We ran r2SCAN on CmBO3 (Pnma) and found that its electron band mass is 21.00 m_e.